GGA-PBEsol predicts that rhombohedral Al9 Pd3 Sm1 (R32) has a volume of 18 Å³ per atom.